* K4ZnAs2 in R-3m: HSE06 hybrid DFT calculated least direct gap 1.39 eV, density 2.38 g/cm³, energy above competing phases -63 meV/atom
* Ge3As2 in C2/m: r2SCAN meta-GGA shear modulus 26 GPa, Young's modulus 62 GPa
* Co1 Cr1 O6 Sc2 in R3, rhombohedral: DFT (PBE) density 4.75 g/cm³, energy above competing phases 75 meV/atom, cohesive energy 6.07 eV/atom
* lithium molybdenum selenide in Pcca, orthorhombic: HSE06 hybrid DFT calculated least direct gap 0.53 eV
* lutetium chromite in Pnma, orthorhombic, element: Cr: PBEsol+U+V mean U by linear response 6.35 eV, mean V to the ligands by linear response 0.88 eV, d share of the valence-band top by PBEsol+U+V 17 %
* silver gallium diselenide in P-4m2, tetragonal: HSE06 hybrid DFT calculated band gap 0.95 eV; vs measured: AgGaSe2 (I-42d): band gap 1.83 eV
* Ruddlesden-Popper Ba2ZrO4 in I4/mmm: r2SCANh energy of formation -3.40 eV/atom
* Ba5 O1 Pb3 in I4/mcm, tetragonal: DFT (PBE) energy of formation -1.00 eV/atom